tetragonal Al$_{5}$N$_{6}$Sc (P-4m2, #115) / GGA-PBEsol / direction-averaged n(0): 2.263 / optical anisotropy Δn (n$_{e}$ − n$_{o}$): 0.010
tetragonal Li$_{6}$S$_{2}$Se (I4/mmm, #139) / GGA-PBEsol / direction-averaged n(0): 2.033 / optical anisotropy Δn (n$_{e}$ − n$_{o}$): 0.000
tetragonal CaNaP (P4/nmm, #129) / GGA-PBEsol / direction-averaged n(0): 2.894
wurtzite BP (P6$_{3}$mc, #186) / GGA-PBEsol (remark: doubtful) / direction-averaged n(0): 3.043 [lab value: BP (F-43m): refractive index 3.1 (at 589 nm)]
BaAl2Se4 (I422) / GGA-PBEsol / direction-averaged n(0): 2.355 / optical anisotropy Δn (n$_{e}$ − n$_{o}$): 0.152
ScGaAl2N4 (P2/m) / GGA-PBEsol / direction-averaged n(0): 2.720
rhombohedral CaLaNS (R3m, #160) / GGA-PBEsol / direction-averaged n(0): 2.660
tetragonal Cu$_{2}$Li$_{2}$S$_{4}$Ti (I-42m, #121) / GGA-PBEsol / direction-averaged n(0): 2.457
tetragonal MgO (P4$_{2}$/mnm, #136) / GGA-PBEsol / direction-averaged n(0): 1.716 / optical anisotropy Δn (n$_{e}$ − n$_{o}$): -0.018 [lab value: MgO (periclase, Fm-3m): refractive index 1.74 (visible light)]
monoclinic Ba$_{4}$Cl$_{3}$I$_{2}$Sb (Cm, #8) / r²SCAN / direction-averaged n(0): 1.931
tetragonal K$_{2}$Na$_{2}$SeTe (P4mm, #99) / GGA-PBEsol / direction-averaged n(0): 2.049
Mg2CdZnSe4 (P-4m2) / GGA-PBEsol / direction-averaged n(0): 2.445